GaEt3 adsorbed on Ge(100)-(2×1), with one OH and one H on each dimer, and every OH on the same side of the row, coverage 0.78 per nm², reacted: split into GaC4H11O (with OH from the surface, on O) and C2H5 (on Ge), 1 Ga-C bond opened by RPBE-D3//r²SCAN+rVV10 (remark: not checked against measurements; other products may be lower) → adsorption energy of the reacted state relative to the gas-phase molecule (negative if exothermic) -1.52 eV
rhombohedral lanthanum aluminate, vanadium atom occupying an Al lattice site, net spin 2 μB at charge 0 and 3 μB at charge -1 by DFT-HSE06 (remark: such values missed their lab check) → relaxation energy in charge state 0, from the equilibrium geometry of charge state -1 1.01 eV, S_HR in charge state 0, from the geometry of charge state -1 20, 1D effective phonon energy ħΩ, charge 0, 0/-1 CCD 44 meV, relaxation energy in charge state -1, from the equilibrium geometry of charge state 0 0.97 eV, S_HR in charge state -1, from the geometry of charge state 0 19, 1D effective phonon energy ħΩ, charge -1, 0/-1 CCD 42 meV
bare Ru(0001) surface, band of the symmetric Ru-C stretch of CH bonded to two C and Ru (mixed with the skeletal bend at CH bonded to two C and Ru; one mode per cell) at the reacting site before the step C5H5* → C5H4* + H* (earlier: Cp is adsorbed alone), 1.0 nm² cell by DFT-PBEsol (remark: not checked against measurements) → surface-normal component of the infrared intensity per cell 0.2 km/mol
In-Ga-O in the amorphous phase (In:Ga at. ratio 1:2), O atom (bonded to 2 In and 1 Ga; 2.93 Å from the defect) at an O vacancy with two H 3.5 and 4.1 Å away (charge 0; as two H on metals; the missing O was bonded to 1 In and 2 Ga; the metals nearest to the vacant site are Ga at 2.0 Å, In at 2.0 Å, Ga at 2.3 Å, In at 3.0 Å and In at 3.5 Å) by DFT-r2SCAN (remark: not checked against measurements; a learned potential made the glass; with the core hole its sign may differ) → O 1s BE shift (initial state only) vs. mean O BE of the defect-free film 0.00 eV, initial-state contribution to the O 1s binding energy shift, referenced to the same atom with no defect present -0.27 eV
niobium disilicide in #180, Fe dissolved, rich limits set by the pure elements or spontaneous vacancies, ignoring other compounds by PBEsol on r²SCAN geometries (remark: not checked against measurements) → activation energy for interstitial diffusion at equilibrium under Nb-rich conditions, referenced to the most stable site 2.93 eV, activation energy for interstitial diffusion at equilibrium under Si-rich conditions, referenced to the most stable site 3.90 eV
alpha-alumina, nearest-neighbor C_Al–Zr_Al pair, charge -1, spin 1/2, about C1 symmetry by DFT-HSE06 (remark: this charge is never the stable one) → combined contribution of all aluminum atoms to the net spin magnetisation 0.02 electrons, combined contribution of all carbon atoms to the net spin magnetisation 0.69 electrons, combined contribution of all oxygen atoms to the net spin magnetisation 0.20 electrons, combined contribution of all zirconium atoms to the net spin magnetisation 0.08 electrons
Ga-Zn-O in the amorphous phase (Ga:Zn at. ratio 1:2), Ga atom (bonded to 4 O; 2.99 Å from the defect) at an O vacancy (charge +2; the missing O was bonded to 3 Zn; nearest metals Zn at 1.8 Å, Zn at 1.9 Å, Ga at 3.0 Å, Ga at 3.1 Å and Ga at 3.2 Å) by DFT-r2SCAN (remark: not checked against measurements; a learned potential made the glass; includes a lasting rearrangement of the glass; without the cell's charged background, about 0.2 eV higher per unit of positive charge; with the core hole its sign may differ) → Ga 1s BE shift (initial state only) vs. mean Ga BE of the defect-free film 0.28 eV, initial-state contribution to the Ga 1s binding energy shift, referenced to the same atom with no defect present 0.43 eV
reaction CH4* → CH3* + H* on Ni-terminated δ-Ni2Si(100) (axes b < a < c) precovered with 7.6 CH3 per nm², 1.05 nm² cell by harmonic transition-state theory on rev-vdW-DF2 (remark: this method missed its lab check on clean surfaces' barriers; the layer rearranges into a higher form than its reference, and a lower one may exist; the search may have missed a lower arrangement of the layer) → log10 k_f(200 °C) in s⁻¹ -8.4, log10 k_f(300 °C) in s⁻¹ -5.2, log10 k_f(400 °C) in s⁻¹ -2.9, base-10 logarithm of the per-site reverse rate constant in s⁻¹ at 300 °C and unit coverages 11.6, log10 of the reactive sticking coefficient at 300 °C, neglecting site blocking by the layer -16.9
gallium arsenide, Ti_i, charge +1, 3 unpaired electrons, no free-carrier scattering, 1e20 defects/cm³, 300 K, relaxation-time approximation by r²SCAN + T-matrix and Boltzmann transport (remark: this method missed its lab check on dopants that give free carriers; the defect's scattering is probably a little low; leaves out scattering by the defect's spin or reorientation) → phonon frequency f_50 at 50% of the accumulated κ_ph 1.4 THz, phonon mean-free-path threshold below which 50% of heat conduction occurs 290 nm
aminated monoclinic HfO2(001), with 3.8 bridging NH2 and 3.8 bridging OH per nm², surface Hf atom (bonded to 6 O; 1.7 Å below the adsorbate-free surface's top heavy atom) beside intact adsorbed Cl2, coverage 0.95 per nm² by PBEsol ΔSCF on r²SCAN+rVV10 geometries (remark: its lab check passed, but had no case like this; the surface is metastable, as it has a lower form; at best metastable, as a reacted form is lower; a bond of the surface opens; less sure for a transition metal in a compound) → hafnium 4f7/2 core-electron binding energy shift (ΔCEBE) from the same level in the substrate 0.09 eV
O adlayer on the Rh(100) surface, 1.16 nm² cell by r²SCAN+rVV10//rev-vdW-DF2 → adlayer formation energy per adsorbate at 0.9/nm², with gas-phase O2 as the reference state -2.32 eV, adlayer formation energy per adsorbate at 2.6/nm², with gas-phase O2 as the reference state -2.32 eV
SiO2 on Si0.5Ge0.5(001) strained to Si, O atom (bonded to 2 Si at 1.62 Å with an angle of 128°; 2.5 Å from the defect's centre; 3.6 Å into the amorphous SiO2 from the interface) at interstitial H (charge 0; spin moment 1 μB; 1.8 Å into the amorphous SiO2 from the interface) in a stack by PBEsol ΔSCF on HSE06 geometries (remark: atoms' shifts narrowly missed their lab check; one small model of the interface; the alloy is an ordered stand-in; the mean of any spin-split line) → E_B(O 1s, with defect) − E_B(O 1s, same atom without defect) 0.03 eV
amorphous In-Ga-Zn oxide (In:Ga:Zn = 4:1:1), In atom (bonded to 5 O; to 6 O without the defect; 2.67 Å from the defect) at interstitial H (charge -1; as a hydroxyl; nearest metals In at 2.6 Å, In at 2.7 Å, In at 2.7 Å, In at 2.7 Å and In at 2.7 Å) by DFT-r2SCAN (remark: not checked against measurements; a learned potential made the glass; the structure isn't a minimum in HSE06; it may ionize in a larger cell; metals trap two of the electrons, and in HSE06 such forms are almost never as stable as charge +1; without the cell's charged background, about 0.2 eV higher per unit of positive charge; with the core hole its sign may differ) → In 1s BE shift (initial state only) vs. mean In BE of the defect-free film 0.34 eV, initial-state contribution to the In 1s binding energy shift, referenced to the same atom with no defect present 0.47 eV
gaseous InCl2(PH3), name: dichloro(phosphine)indium by binary-encounter-Bethe (BEB) theory on G0W0 levels//ωB97X-D3(BJ) (remark: not checked against measurements) → electron-impact total ionization cross section (TICS) at 70 eV 16.6 Å², electron-impact total ionization cross section (TICS) at 100 eV 15.8 Å², electron-impact total ionization cross section (TICS) at 200 eV 12.2 Å², electron-impact total ionization cross section (TICS) at 500 eV 7.13 Å², electron-impact total ionization cross section (TICS) at 1000 eV 4.32 Å²
niobium diboride in #191, interstitial Sn diffusion by optB86b-vdW on r²SCAN geometries (remark: not checked against measurements) → in-plane migration barrier, (001) plane 2.19 eV, E_m (3D), upper bound 4.65 eV, highest saddle-point energy along the Sn diffusion path relative to bulk Sn 14.80 eV, energy of the true interstitial relative to the lowest-energy configuration, in which it occupies a host site 0.70 eV, activation energy for migration as a true interstitial, with no stop on a host atom's site 4.02 eV
HfSiO4 in I41/amd, P on Si's site next to Y on Hf's site, charge -1, spin 1/2, about C1 symmetry by DD-PBE0 on HSE06 geometries (remark: this charge is never the stable one) → combined contribution of all hafnium atoms to the net spin magnetisation 0.03 electrons, combined contribution of all oxygen atoms to the net spin magnetisation 0.47 electrons, combined contribution of all phosphorus atoms to the net spin magnetisation 0.49 electrons, combined contribution of all silicon atoms to the net spin magnetisation 0.01 electrons, combined contribution of all yttrium atoms to the net spin magnetisation 0.00 electrons